Simulation summary

Calculations on the (100) surface of Ge1 Ir2 La1 Si1 (I4mm) (4.1 Å thick layer) with r²SCAN yield a density of states within about 0.2 eV of the Fermi energy of 0.495 states/eV per atom. Calculations on the (112̄0) surface of Ag3 Ca1 Sr2 (P3̄m1) (8.0 Å thick layer) with HSE yield a density of states within about 0.2 eV of the Fermi energy of 0.602 states/eV per atom. With HSE, we obtain for the (100) surface of In5 Nb2 (P4/mbm) (10.0 Å thick layer) a density of states within about 0.2 eV of the Fermi energy of 0.640 states/eV per atom. With HSE, we obtain for the (100) surface of CaMgZn2Al (I-4m2) (12.6 Å film) a density of states within about 0.2 eV of the Fermi energy of 0.488 states/eV per atom. Calculations on the (010) surface of Co1 Zr4 (Ibam) (18.9 Å thick layer) with N12 yield a density of states within about 0.2 eV of the Fermi energy of 1.313 states/eV per atom. With GGA-PBEsol, we obtain for the (100) surface of ZrAu (P4/nmm) (12.3 Å film) a density of states within about 0.2 eV of the Fermi energy of 0.723 states/eV per atom. Calculations on the (101) surface of Cu1 Hf5 Zn4 (P4/mmm) (9.5 Å thick layer) with GGA-PBEsol yield a density of states within about 0.2 eV of the Fermi energy of 0.973 states/eV per atom. Calculations on a (001) film of Fe5Ni6Ge (about 10 Å thick (on the ordered crystal's own axes), with Cr for the outermost Fe) with r²SCAN yield a density of states within about 0.2 eV of the Fermi energy of 0.710 states/eV per atom, a spin polarisation in the vicinity of the Fermi level of -19.13 % and a highest spin moment of any atom of 3.617 Bohr magnetons. With rVV10, we obtain for a (11-20) film of CuO2Br (about 9 Å thick (on the ordered crystal's own axes), with Ag for the outermost Cu) a density of states within about 0.2 eV of the Fermi energy of 0.692 states/eV per atom. With r²SCAN, we obtain for MgSc4PtCu2 (R-3m) a density of states within about 0.2 eV of the Fermi energy of 0.707 states/eV per atom. With r²SCAN, we obtain for the (110) surface of Fe1 Ga1 V1 (I4mm) (14.1 Å thick layer) a density of states within about 0.2 eV of the Fermi energy of 0.762 states/eV per atom. Calculations on a two-dimensional (2D) nanosheet of Pd5 Se2 Sn1 (I4/mmm) (thickness of 2 layers) with DFT-LDA yield a density of states within about 0.2 eV of the Fermi energy of 0.460 states/eV per atom.